With AM05, we obtain for GaAl3N4 in I-42m (remark: doubtful) an electron band mass of 0.38 m_0.
With SCAN, we obtain for 3C-SiC in F-43m (at 20 GPa) an electron band mass of 0.28 m_0. Measurements on SiC (zincblende, F-43m) at ambient pressure find an electron mass of 0.31 m_e.
With PBEsol, we obtain for YKS2 in R-3m, #166 an electron band mass of 0.54 m_0.
With PBEsol, we obtain for PbZnSe2 in P-4m2 an electron band mass of 0.28 m_0.